{"formula": "ordered Ta0.25Nb0.75Pd2", "sg": "C2/m, monoclinic", "xc": "revTPSS", "remark": "doubtful: it includes the strain energy of another functional's geometry", "TaPd2–NbPd2 mixing energy (Immm endmembers as reference) [meV atom⁻¹]": 0.106}